bare α-quartz SiO2(0001), closed by siloxane bridges, band of the rock of CH3 bonded to N (mixed with the antisymmetric deformation of CH3 bonded to N; the highest in wavenumber of 4 such; one mode per cell) at the reacting site after the step SiMe3(NMe2) → SiMe3* + NMe2*, 1.4 nm² cell / DFT (PBEsol) (remark: such values missed their lab check in r2SCAN+rVV10; the product may have lower forms) / harmonic vibrational wavenumber ν̃ 1264 cm-1